compound & space group & case & theory & remark & formation energy E_f [eV] \\
\hline
Sr2AgCu3P4 & P-4m2 & neutral Cu vacancy (4-fold site), 30-atom cell, from the pure elements & hybrid DFT (HSE06) & doubtful: it includes the strain energy of another functional's geometry & 1.13 \\
Rb2SiAs2 & Ibam, No. 72 & neutral silicon vacancy defect (Vac_Si), 30-atom supercell, elemental reference states & PET-OMat-S (machine-learned potential) & - & 2.54 \\
Na2MnSnO4 & P2/m & neutral Mn vacancy, 32-atom cell, from the pure elements & DFT (LDA) & doubtful: it includes the strain energy of another functional's geometry & 0.51 \\
ScIn2AlN4 & P2/m & neutral Sc-on-In antisite (site 1 of 2), 32-atom cell, from the pure elements & DFT (r2SCAN) & - & -4.57 \\
LaSc3Zn4 & P4/mmm, No. 123 & neutral scandium vacancy defect (Vac_Sc) (site 3 of 3), 32-atom supercell, elemental reference states & DFT (PBEsol) & - & 2.19 \\
Mg2Pd & I41/amd, No. 141 & neutral magnesium vacancy defect (Vac_Mg) (14-fold site), Mg-rich case, periodic cell with 48 atoms & DFT (r2SCAN) & - & 1.74 \\
In2Ga2P3Sb & P1 & neutral In-on-P antisite (next to 1 Ga and 3 In), 32-atom cell, from the pure elements & DFT (r2SCAN) & - & 2.51 \\
Sc9Al3N2 & P-3m1, No. 164 & neutral nitrogen vacancy defect (Vac_N), 28-atom supercell, elemental reference states & hybrid DFT (HSE06) & doubtful: it includes the strain energy of another functional's geometry & 4.76 \\
Cd4Hg3S6Se & R3m & neutral S vacancy (site 6 of 6), 42-atom cell, from the pure elements & DFT (LDA) & doubtful: it includes the strain energy of another functional's geometry & 2.58 \\
CoPt2Al4 & R-3m, No. 166 & neutral aluminum antisite on the platinum site (Al_Pt), 28-atom supercell, elemental reference states & DFT (r2SCAN) & - & 3.63 \\
NbCrN & P4/nmm & neutral N vacancy, 24-atom cell, from the pure elements & DFT (r2SCAN) & - & 2.93 \\
Y2PdGe2 & P4/mbm & neutral Pd-on-Y antisite, 30-atom cell, from the pure elements & hybrid DFT (HSE06) & doubtful: it includes the strain energy of another functional's geometry & 1.72 \\